Computed values

rev-vdW-DF2 predicts that CH3CCH/Ti5Si3(0001) with mixed Si/Ti termination (remark: the program warned about an electronic state) has a shortest C–Si bond length between adsorbate and surface of 1.95 angstrom, a shortest C–Ti bond length between adsorbate and surface of 2.09 angstrom, a longest carbon-hydrogen bond length in the adsorbate of 1.13 angstrom and a length of the longest C-C bond within the adsorbed species of 1.52 angstrom.
rev-vdW-DF2 gives CH3CHCHC adsorbed on Co/Si-terminated CoSi2(110) a shortest C–Si bond length between adsorbate and surface of 1.86 angstrom, a shortest C–Co bond length between adsorbate and surface of 2.03 angstrom, a length of the longest C-C bond within the adsorbed species of 1.50 angstrom and a C–H bond distance in the adsorbate of 1.10 angstrom.